First-principles data

* D03 Fe3Co in Fm-3m: PBE magnetic moment 2.3 μB/atom; vs expt.: Fe3Co (phase not stated): saturation moment per atom 2.5 μB (approximate peak value of Fe-Co alloys near this composition)
* (110) zinc-blende GaBi surface, 6.7 Å film: vdW-DF-cx electronic density of states near the Fermi level (within about 0.2 eV) 0.131 states/eV per atom
* In4GaAlAs6 in P3m1, Si substituting for In (site 3 of 4), 1 in 12: PBE (remark: doubtful: it includes the strain energy of another functional's geometry) substitution energy 0.7 eV
* ZrS2, neutral zirconium vacancy in a sheet, 36-atom cell: PBEsol z_max − z_min of the atomic positions 3.096 Å, average outward breathing displacement of the defect's nearest neighbours -0.327 Å, largest displacement of a host atom 1.960 Å
* Sn2Si3CGe4 in Cm: r²SCAN+D3(BJ) theoretical Eg 0.0 eV
* Ga8SbAs7 in P-4m2, far pair: PBE pair binding energy (negative = bound) 0.013 eV
* Li2PdH2 in Fmmm: PBE (remark: doubtful: it relaxed to a cell whose proportions differ from the given one's by over 8%) second-order elastic constant C44 32.51 GPa, ν_VRH 0.230, polycrystalline longitudinal sound velocity 4.598 km/s, transverse sound velocity vt of the polycrystalline aggregate 2.722 km/s, θD from the mean sound velocity 417.2 K
* ScInAlN3 in P3m1, neutral Al vacancy, 24-atom cell: HSEsol (remark: doubtful: the moment doesn't fit the electron count, so bands are partly filled on this k-mesh) theoretical maximum gap around the Fermi energy 1.560 eV, theoretical E_gap (HOMO-LUMO) 0.000 eV, total magnetic moment per cell 2.249 Bohr magnetons, largest atomic spin magnetic moment 0.429 Bohr magnetons
* CdZn4S3Te2 in R3m: PET-MAD-S 1.6 (machine-learned potential) polycrystalline shear modulus in the Voigt-Reuss-Hill approximation 25.57 GPa, Young's modulus (Voigt–Reuss–Hill average) 66.91 GPa, second-order elastic constant C11 93.13 GPa, second-order elastic constant C12 42.20 GPa, second-order elastic constant C13 35.32 GPa, second-order elastic constant C33 113.2 GPa
* PdZnAl, (110)-cut slab, about 8 Å thick, with Hg for the outermost Zn: PBEsol workfunction 4.2 eV
* (11-20) SrCdF4 surface in R-3m, 4.0 Å film: HSE06@PBE theoretical minimum direct band gap 6.604 eV
* SnGeO4 in P-3m1, neutral Sn vacancy, 24-atom cell: rVV10 total magnetic moment per cell 4 Bohr magnetons, largest atomic spin magnetic moment 0.545 Bohr magnetons